r²SCAN run on tetragonal PtCuAg2 (space group P4mm) finished: incompressibility = 144 GPa
r²SCAN run on inverse Heusler Fe2CoGa finished: incompressibility = 173 GPa
r²SCAN run on monoclinic Ba3Zn4Si2 (space group C2/m) finished: incompressibility = 41 GPa
r²SCAN run on orthorhombic Sr2CuGa3 (space group Fmmm) finished: incompressibility = 47 GPa
r²SCAN run on Mg2TaN3 (space group C2/c) finished: incompressibility = 159 GPa
r²SCAN run on orthorhombic Sc3Fe2Si3 (space group Cmcm) finished: incompressibility = 110 GPa
r²SCAN run on BaMg2Si2 (space group I4/mmm) finished: incompressibility = 53 GPa
r²SCAN run on trigonal HfTa3C2 (space group P-3m1) finished: incompressibility = 233 GPa
r²SCAN run on Hf3Zr3AlBi2 (space group P-62m) finished: incompressibility = 108 GPa
r²SCAN run on cubic Pd7Bi (space group Fm-3m) finished: incompressibility = 164 GPa
r²SCAN+rVV10 run on orthorhombic Sr11InSb9 (space group Iba2) finished: incompressibility = 35 GPa
r²SCAN run on tetragonal LaPd4In2 (space group I4/mmm) finished: incompressibility = 117 GPa
r²SCAN run on monoclinic TlNbO4 (space group P2/c) finished: incompressibility = 150 GPa
r²SCAN run on Cr3Fe (space group Pm-3n) finished: incompressibility = 102 GPa
r²SCAN+rVV10 run on monoclinic SrBiCuTe3 (space group P21/m) finished: incompressibility = 38 GPa
r²SCAN run on monoclinic Ni3Bi4 (space group C2/m) finished: incompressibility = 75 GPa
r²SCAN run on ScRhSi (space group Pnma) finished: incompressibility = 159 GPa
r²SCAN+U+rVV10 run on orthorhombic Rb2VBr6 (space group Immm) finished: incompressibility = 18 GPa
r²SCAN run on tetragonal Zr4Cu3 (space group I4/mmm) finished: incompressibility = 117 GPa
r²SCAN run on tetragonal Zr4PdAg (space group P4/mmm) finished: incompressibility = 118 GPa
r²SCAN run on rhombohedral Ba4Zn3 (space group R-3m) finished: incompressibility = 17 GPa
r²SCAN run on tetragonal VNi9Si2 (space group P4/mmm) finished: incompressibility = 239 GPa
r²SCAN run on Nb6BiSb (space group Pm-3) finished: incompressibility = 174 GPa
r²SCAN run on orthorhombic AlIrO4 (space group Cmmm) finished: incompressibility = 250 GPa